First-principles data

When MnTa2Se4 in C2/m is calculated with r²SCAN, the elastic modulus c46 is -5.2 GPa.
We ran r²SCAN on Al1 Mn2 Mo1 in Fm-3m and found that its elastic modulus c11 is 176 GPa, its elastic modulus c12 is 111 GPa and its elastic modulus c44 is 116 GPa.
We ran r²SCAN on LiTbO2 in Pnma and found that its elastic modulus c44 is 51.7 GPa, its elastic modulus c55 is 76.5 GPa and its elastic modulus c66 is 48.7 GPa.
We ran r²SCAN on Ba1 C2 O6 Sr1 in C2/c and found that its elastic modulus c11 is 78.9 GPa, its elastic modulus c12 is 55.3 GPa, its elastic modulus c13 is 46.1 GPa, its elastic modulus c22 is 101 GPa, its elastic modulus c23 is 28.7 GPa and its elastic modulus c33 is 120 GPa.
When Ag1 Ge2 Sr2 in C2/m is calculated with r²SCAN, the elastic modulus c46 is -5.2 GPa.
When C₅H₈S₂ in P2₁/c is calculated with r2SCAN+rVV10, the elastic modulus c46 is 2.6 GPa.
We ran r²SCAN on C1 Mg1 Sc2 in P6₃/mmc and found that its elastic modulus c11 is 162 GPa, its elastic modulus c12 is 48.5 GPa, its elastic modulus c13 is 17.2 GPa, its elastic modulus c33 is 129 GPa and its elastic modulus c44 is 16.6 GPa.
We ran r²SCAN on B2 Zn1 Zr2 in Cmmm and found that its elastic modulus c11 is 388 GPa, its elastic modulus c12 is 87.2 GPa, its elastic modulus c13 is 86.6 GPa, its elastic modulus c22 is 197 GPa, its elastic modulus c23 is 117 GPa and its elastic modulus c33 is 289 GPa.
We ran r²SCAN on Ba1 Be1 La2 O5 in P2₁/c and found that its elastic modulus c44 is 47.2 GPa, its elastic modulus c55 is 64.1 GPa, its elastic modulus c66 is 70.9 GPa, its elastic modulus c15 is -1.2 GPa, its elastic modulus c25 is 3.6 GPa and its elastic modulus c35 is 3.8 GPa.
We ran r²SCAN on Ga3 La2 Ru2 in P-1 and found that its elastic modulus c11 is 159 GPa, its elastic modulus c12 is 79.0 GPa, its elastic modulus c13 is 89.7 GPa, its elastic modulus c22 is 142 GPa, its elastic modulus c23 is 63.1 GPa and its elastic modulus c33 is 137 GPa.
We ran r²SCAN on Ba1 In1 in Cmcm and found that its elastic modulus c44 is 18.7 GPa, its elastic modulus c55 is 22.4 GPa and its elastic modulus c66 is 11.5 GPa.
We ran r²SCAN on Ni7Ge in Fm-3m and found that its elastic modulus c11 is 292 GPa, its elastic modulus c12 is 168 GPa and its elastic modulus c44 is 127 GPa.
We ran r2SCAN+U on MgMo2O2(PO4)2 in P-1 and found that its elastic modulus c45 is -14.7 GPa, its elastic modulus c46 is 12.4 GPa and its elastic modulus c56 is 5.4 GPa.
We ran r2SCAN+U on Ca1 Co1 O4 Sn1 in Imma and found that its elastic modulus c44 is 59.8 GPa, its elastic modulus c55 is 53.2 GPa and its elastic modulus c66 is 10.9 GPa.
We ran r2SCAN+rVV10 on Cu2 K2 Te5 in Cmcm and found that its elastic modulus c44 is 13.8 GPa, its elastic modulus c55 is 15.9 GPa and its elastic modulus c66 is 20.3 GPa.
When Pt4 Rh1 V1 in Cmc2₁ is calculated with r²SCAN, the elastic modulus c11 is 344 GPa, the elastic modulus c12 is 199 GPa, the elastic modulus c13 is 203 GPa, the elastic modulus c22 is 356 GPa, the elastic modulus c23 is 185 GPa and the elastic modulus c33 is 368 GPa.
We ran r²SCAN on B1 S3 Sc4 in Cmmm and found that its elastic modulus c44 is 65.3 GPa, its elastic modulus c55 is 95.6 GPa and its elastic modulus c66 is 66.8 GPa.
When Al10 Ba3 O20 Ti1 in C2/m is calculated with r²SCAN, the elastic modulus c44 is 90.7 GPa, the elastic modulus c55 is 81.7 GPa, the elastic modulus c66 is 58.8 GPa, the elastic modulus c15 is 5.7 GPa, the elastic modulus c25 is 12.6 GPa and the elastic modulus c35 is -11.1 GPa.
When Ge1 Pd3 Sr4 in Pmm2 is calculated with r²SCAN, the elastic modulus c11 is 48.9 GPa, the elastic modulus c12 is 35.2 GPa, the elastic modulus c13 is 29.4 GPa, the elastic modulus c22 is 59.2 GPa, the elastic modulus c23 is 31.0 GPa and the elastic modulus c33 is 48.6 GPa.
When Cu1 Mg1 Ni1 in Imma is calculated with r²SCAN, the elastic modulus c44 is 68.8 GPa, the elastic modulus c55 is 65.3 GPa and the elastic modulus c66 is 44.8 GPa.
We ran r²SCAN on Au1 Ni1 Si2 Y1 in I-4m2 and found that its elastic modulus c11 is 214 GPa, its elastic modulus c12 is 75.3 GPa, its elastic modulus c13 is 108 GPa, its elastic modulus c33 is 243 GPa, its elastic modulus c44 is 74.6 GPa and its elastic modulus c66 is 47.5 GPa.
We ran r²SCAN on Ga3 Ni4 Zn1 in P4/mmm and found that its elastic modulus c11 is 285 GPa, its elastic modulus c12 is 73.4 GPa, its elastic modulus c13 is 166 GPa, its elastic modulus c33 is 190 GPa, its elastic modulus c44 is 106 GPa and its elastic modulus c66 is 13.4 GPa.
We ran r²SCAN on Ca3 In2 P4 in C2/c and found that its elastic modulus c46 is -6.7 GPa.
When Cu1 Se2 Y3 in C2/m is calculated with r²SCAN, the elastic modulus c44 is 49.2 GPa, the elastic modulus c55 is 47.6 GPa, the elastic modulus c66 is 37.7 GPa, the elastic modulus c15 is -19.6 GPa, the elastic modulus c25 is 18.7 GPa and the elastic modulus c35 is -1.3 GPa.